DFT results

crystal, symmetry, case, theory, result
Be4PoSe3, "I-42m, #121", -, r2SCAN+rVV10, mass density 5.31 g/cm^3; E_hull (compound itself excluded from the hull) 48 meV atom⁻¹; cohesive energy (E_coh) 3.95 eV/atom
Dy3Ni3Cu, "Cmcm, #63", "(010)-oriented surface, without spin polarization", DFT (r2SCAN), work function Φ 2.5 eV
CsYAu4, "P6/mmm, #191", -, DFT (r2SCAN), γ (most stable face and termination) 0.18 J/m2; work function of the most stable termination of the lowest-energy surface 1.99 eV
CdBON, "R-3c, #167", -, DFT (r2SCAN), ΔEf -1.2 eV/atom
TiNbO4, "P2_1, #4", -, DFT (r2SCAN), net magnetization 0.2 Bohr magnetons per atom
NiInTe4, P2/m, -, r2SCAN+rVV10, net magnetization 0.0 Bohr magnetons per atom
Mg2RuO4, "P4_122, #91", -, DFT (r2SCAN), net magnetization 0.0 Bohr magnetons per atom
InP, -, (110)-oriented surface, "learned potential, on a structure that it relaxed and DFT didn't", "E_ads(O) from an ML potential on its own relaxed geometry without DFT relaxation 1.02 eV; E_ads(S) from an ML potential on its own relaxed geometry without DFT relaxation 0.20 eV; adsorption energy of O relative to that of S from a machine-learned potential, on a structure relaxed with that potential rather than DFT 0.82 eV"